First-principles data

Calculations on an O atom (bonded to 1 Ga and 2 Zn; 2.84 Å from the defect) at interstitial H (charge -1; as H on metal; nearest metals Zn at 1.6 Å, Ga at 2.4 Å, Zn at 2.8 Å, Zn at 2.9 Å and Zn at 3.0 Å) in amorphous In-Ga-Zn oxide (In:Ga:Zn = 1:3:6) with r2SCAN (remark: such values missed their lab check; a learned potential made the glass; usually not the lowest form at this charge) yield a ¹⁷O NMR quadrupolar coupling parameter C_Q of 4.71 MHz and a quadrupole asymmetry parameter η of 0.43.
With HSE06 on r²SCAN geometries, we obtain for an In atom (bonded to 4 O and 1 H; to 5 O without the defect; 1.91 Å from the defect) at an O vacancy holding two H (charge 0; as two H on metals; the missing O was bonded to 1 In, 2 Ga and 1 Zn; nearest metals Ga at 1.8 Å, Ga at 2.1 Å, In at 2.1 Å, Zn at 2.6 Å and Zn at 3.6 Å) in amorphous In-Ga-Zn-O (In:Ga:Zn = 1:2:1) (remark: such values missed their lab check, which had only other elements; a learned potential made the glass) a C_Q (e²qQ/h) of ¹¹⁵In of 375 MHz.
With transition-state theory on HSE06-D3(BJ)//r²SCAN+rVV10, we obtain for the reaction O-H* + Hf(NMe2)4 → O-Hf(NMe2)3* + HNMe2 (Hf(NMe2)4 = tetrakis(dimethylamido)hafnium) at a full inhibitor layer of butylphosphonic acid (bound by BuPO3H2 + OH* → PC4H10O3* + H2O; 3.4 per nm²), less one molecule per cell, on amorphous SiO2 surface bearing 4.1 OH groups per nm² (1.45 nm² cell, gas at 10 Pa) (remark: not checked against measurements; a higher saddle may lie on the way; an unconfirmed saddle; one patch of a glass that a learned potential made; the separated products may be too high; the slab has a lower form; with estimated vibrations) a log10 of the net turnover frequency in s⁻¹ at 150 °C, neglecting competing reactions of 3.9, a log10 of the net turnover frequency in s⁻¹ at 250 °C, neglecting competing reactions of 2.4 and a log10 of the net turnover frequency in s⁻¹ at 350 °C, neglecting competing reactions of 1.2.
Calculations on the reaction SiMe3(NMe2) → SiMe3* + NMe2* (dissociative adsorption) on RuO2(110) clean surface (1.18 nm² cell) with r²SCAN+rVV10 (remark: not checked against measurements; r2SCAN+rVV10's magnetism here may be an artefact) yield an energy of adsorption before reaction, with negative values for bound states of -1.83 eV and a reaction energy relative to the separated reactants of -3.30 eV.
Calculations on cubic MgAg2In in Fm-3m (r2SCAN structure) with LAK + Boltzmann transport with a constant mean free path (remark: the same calculation in r2SCAN missed its lab check; the lattice has imaginary phonons at 295 K in one or more functionals) yield a Hall carrier density at 295 K from the absolute value of the average Hall coefficient of 2.55 ×10²² cm⁻³ and a Hall mobility at 295 K normalized to a 1 nm mean free path of 2.00 cm² V⁻¹ s⁻¹.
Calculations on a substitutional Ge impurity at the Al site adjacent to interstitial H in sapphire (Al2O3) (in its lowest form at each charge) with DD-r²SCAN (remark: not checked against measurements) yield a P_min (q = 0), lowest principal value of the elastic dipole tensor Pij (P > 0 for expansion) of 0.3 eV, a P2 (q = 0), elastic dipole tensor eigenvalue with P1 ≤ P2 ≤ P3 (positive for expansion) of 16.0 eV and a largest principal value of the elastic dipole tensor in charge state 0 (positive for lattice expansion) of 16.0 eV.
With PBEsol ΔSCF on r²SCAN+rVV10 geometries, we obtain for a Si atom (in C3H9Si; bonded to 3 C, and to Si of the surface) of reacted SiMe3(NHSiMe3) (split into C3H9Si (on Si) and C3H10NSi (on Si)) on bare Si(100), with buckled dimers (p(2×2)) (coverage 0.85 per nm²) (remark: its lab check passed, but had no case like this; other products may be lower) an EB(Si 2p3/2) (adsorbate-free surface E_vac = 0, calibrated to one experimental line) of 104.85 eV and a Si 2p3/2 chemical shift referenced to the substrate's own Si 2p3/2 line of 0.51 eV.
With LDA on r²SCAN+rVV10 geometries, we obtain for the 180-degree domain wall lying in (010) in ferroelectric Pca21 HfO2 (with the tetragonal pattern kept and the polar layers shifted by half a cell, strained across the polar axis by 0% along a and -1.5% along b) (remark: not checked against measurements) a domain wall formation energy per unit area of 447.9 mJ/m² and an areal energy barrier for the whole domain wall to move by one step, oxygen not leaving its cation tetrahedron of 139.0 mJ/m².
With rev-vdW-DF2, we obtain for adsorbed CH3C(CH)OH on Si-terminated CoSi2(111) a Bader charge on the adsorbate (net) of -0.56 e, a work function change upon adsorption at one adsorbate per 1.12 nm² of -0.69 eV and a highest harmonic vibrational frequency of the adsorbate of 3180 cm^-1.
With r2SCAN, we obtain for W at the (20-21)[1-210] symmetric tilt grain boundary in hcp Ru (substituting for Ru 2.4 Å from the boundary plane, one solute atom per 0.72 nm²) (remark: this method missed its lab check) a solute segregation energy, referenced to a substitutional site in bulk Ru (negative values favour segregation) of -0.05 eV.
Calculations on a Ga atom (bonded to 4 O; 3.18 Å from the defect) at an O vacancy holding one H (charge -1; as H on metal; the missing O was bonded to 2 Ga and 2 Zn; nearest metals Zn at 1.3 Å, Zn at 1.6 Å, Ga at 2.3 Å, In at 2.8 Å and Ga at 3.2 Å) in a-InGaZnO4 (cooling rate 3 K/ps) with r2SCAN (remark: not checked against measurements; a learned potential made the glass; it may ionize in a larger cell; metals trap two of the electrons, and in HSE06 such forms are almost never as stable as charge +1; without the cell's charged background, about 0.2 eV higher per unit of positive charge; with the core hole its sign may differ) yield an initial-state Ga 1s core-level shift (CLS) from the mean Ga binding energy in the defect-free film of -0.23 eV and an initial-state gallium 1s core-electron binding energy minus that of the same atom without the defect of -0.27 eV.
Calculations on the reaction C6H11* + H2 → C6H12 + H* at a full inhibitor layer of 3-hexyne (bound by hexyne + H* → C6H11*; 3.0 per nm²) on hydroxylated monoclinic ZrO2(-111), with 4.5 bridging OH per nm² (1.33 nm² cell) with ωB97M-V//r²SCAN+rVV10 (remark: r2SCAN+rVV10 missed its lab check on layers' densities and losses; the adsorbed and transition states count from slightly different forms of the surface; the reference surface relaxed to a lower form) yield an activation barrier from the adsorbed state of 2.90 eV.
Calculations on tetrakis(dimethylamido)hafnium adsorbed on a full inhibitor layer of aniline (bound by aniline → C6H6N* + ½ H2; 2.0 per nm²) on bare Co(0001) (1.47 nm² cell, gas at 10 Pa) with transition-state theory on r²SCAN+rVV10 (remark: not checked against measurements; the inhibitors move aside, over an unknown barrier; with estimated vibrations) yield a common logarithm of the fraction of sites occupied by the intact molecule at equilibrium at 250 °C, disregarding reactions of -7.7.
With LDA on rescaled PBEsol geometries, we obtain for the (4 3 -1)-oriented surface of MoSi2 (C11b structure, unreconstructed, vicinal to (110), third lowest-energy edge termination in PBEsol at midway chemical potentials, whose least coordinated atom is Mo with 5 neighbours, with 1 fewer Si atom per period than the crystal and its terraces would have) (remark: not checked against measurements) an electron work function of 4.17 eV.
With HSE06 + Boltzmann transport with a constant mean free path, we obtain for ThSi2-type YSi2 (r2SCAN structure) (remark: the same calculation in r2SCAN missed its lab check) an ordinary RH at 295 K (H ∥ a, low-field limit, negative if electron-like) of -0.481 ×10⁻¹⁰ m³/C, an ordinary Hall resistivity per unit field ρH/B at 295 K for weak B along c (negative for electron-like conduction) of -5.15 ×10⁻¹⁰ m³/C and a direction-averaged ordinary low-field Hall coefficient RH at 295 K (negative for electrons) of -2.04 ×10⁻¹⁰ m³/C.
With rev-vdW-DF2//r²SCAN+rVV10, we obtain for the reaction SiH2Cl2(g) → SiH2Cl* + Cl* (dissociative adsorption; the two halves go to facing atoms of two dimer rows) at whichever two nearby dimer atoms give the lowest path (bare Ge and bare Ge) on clean Ge(001)-2×1 at an in-plane strain of −1.5% (2.48 nm² cell) (remark: not checked against measurements) an energy of adsorption before reaction, with negative values for bound states of -0.38 eV, a reaction energy relative to the separated reactants of -0.93 eV and an energy of reaction from isolated reactants to product, at the best site identified of -0.98 eV.
Calculations on H loss from cyclo[CH2CH2CH2CHCH]* to the surface, giving cyclo[CH2CH2CHCHCH]* + H*, on Rh(111) with rev-vdW-DF2 (remark: this method missed its lab check) yield a forward activation barrier from the adsorbed reactant of 0.42 eV and a saddle-point energy with respect to the gaseous reactant of -1.04 eV.
With RPBE ΔSCF on r²SCAN+rVV10 geometries, we obtain for a surface Cu atom (bonded to 9 Cu, and to I and Hf of the adsorbate; 0.1 Å above the adsorbate-free surface's top heavy atom; one of 3 alike) beside intact adsorbed HfI4 on Cu(111) (clean surface) (coverage 1.14 per nm²) (remark: its lab check passed, but had no case like this) a Cu 2p3/2 BE (vs. EF, one-point calibration to experiment) of 932.72 eV and a Cu 2p3/2 chemical shift referenced to the substrate's own Cu 2p3/2 line of -0.09 eV.
With r2SCAN, we obtain for the (311) surface of TiC in Fm-3m (15.7 Å slab, cut between atomic planes 0.65 Å apart, with C outermost on one side and Ti on the other, reconstructed in a cell of 5.30 × 6.12 Å at 107°, on the side cut with C outermost, for the C atom 0.13 Å below the outermost atom) (remark: may depend on the slab's thickness; r2SCAN probably overstates the clean faces' magnetism) a q_Bader of -0.89 e, a nearest-neighbor C-C distance of 1.335 angstrom and a local magnetic moment of 0.01 Bohr magnetons.
With PBE0-D3(BJ)/SMD//B3LYP-D4, we obtain for the aqueous oxidation of the Ge-Si bond of Ge(GeH3)(SiH3)(OH)-SiH3 (a cluster model of SiGe) by H2O2 (3 further explicit waters, etchant at 1 mol/L, an alternative to the lowest path found, multistep oxidation) (remark: this method missed its lab check; rough, as a constrained structure stands in for a saddle; ωB97M-V's barriers for Ge and SiGe are far above those from measured etch rates) a Gibbs energy of activation at 25 °C taken as the largest increase from the reactants or any preceding minimum of 83.9 kJ/mol.
Calculations on the etch step *MoO2 + *Cl → MoO2Cl(g) (the Mo is an adatom, and takes Cl from the terrace) on Mo(110) whose terrace holds 5.4 Cl atoms per nm² (1.12 nm² cell) with rev-vdW-DF2//r²SCAN+rVV10 (remark: not checked against measurements; a lower path may exist; the open-shell product is less sure) yield an overall activation barrier including product desorption (maximum energy increase from any state to a subsequent one) of 4.72 eV.
Calculations on HF adsorbate on NH2/NH-terminated β-Si3N4(10-10) (4.5 NH2 nm⁻², 4.5 NH nm⁻²) (coverage 0.76 per nm², intact) with r²SCAN+rVV10 yield a length of the shortest F-H···N H-bond, measured from the adsorbate H atom to the acceptor of 1.43 angstrom and a largest F-H bond length change upon adsorption of 0.124 angstrom.
With optB88-vdW//rev-vdW-DF2, we obtain for the reaction Ir(MeCp)(cod)* + O* → Ir(cod)* + cyclo[C(CH3)(O)CHCHCHCH]* on Ir(211) (cod: 1,5-cyclooctadiene) (remark: this method puts whole depositions too far uphill) a reaction energy for separately adsorbed reactants and products of -0.72 eV.
With scalar-relativistic r²SCAN, we obtain for a neutral Ni atom interacting with a neutral Ru atom in vacuum (lowest electronic state found, the interaction energy over the bare nuclei's repulsion) (remark: not checked against measurements) a screening function at r = 1.3 Å of 0.00167, a screening function at r = 1.4 Å of 0.00101, a screening function at r = 1.5 Å of 0.000572, a screening function at r = 1.6 Å of 0.000253, a screening function at r = 1.8 Å of -0.000124 and a screening function at r = 2 Å of -0.000274.